DFT results

Compound  Case  Method  Remark  C 1s core-level binding energy (CLBE, from the surface's pre-adsorption vacuum level, aligned to one measured peak) [eV]
bare β-Si3N4 (0001) surface  C atom (bonded to H, 2 C and Ru; one of 7 alike) of intact adsorbed RuCp2, adsorbed at a surface density of 0.67 × 10¹⁴ per cm²  r2SCAN ΔSCF on r2SCAN+rVV10 geometries  its lab check passed, but had no case like this; the surface is metastable, as it has a lower form; partly dissociated, with a bond stretched by over 18%  290.84
clean monoclinic HfO2(001) surface  C atom (bonded to 3 H and N; one of 6 alike) of intact adsorbed HfCp(NMe2)3, adsorbed at a surface density of 0.95 × 10¹⁴ per cm²  PBEsol ΔSCF on r2SCAN+rVV10 geometries  its lab check passed, but had no case like this; the surface is metastable, as it has a lower form; partly dissociated, with a bond stretched by over 18%; a bond of the surface opens  290.54
amorphous SiO2 with 4.1 F per nm²  C atom (bonded to 3 C and Hf; one of 2 alike) of intact adsorbed Hf(MeCp)2Me(OMe), coverage 0.69 per nm²  r2SCAN ΔSCF on r2SCAN+rVV10 geometries  its lab check passed, but had no case like this; one small patch, and a learned potential made the glass; the surface is metastable, as it has a lower form; partly dissociated, with a bond stretched by over 18%  290.55
pristine α-Al2O3(0001)  C atom (bonded to H, C and 2 Co, and to Al of the surface) of intact adsorbed dicobalt hexacarbonyl tert-butylacetylene, adsorbed at a surface density of 0.73 × 10¹⁴ per cm²  r2SCAN ΔSCF on r2SCAN+rVV10 geometries  its lab check passed, but had no case like this; a bond of the surface opens  290.25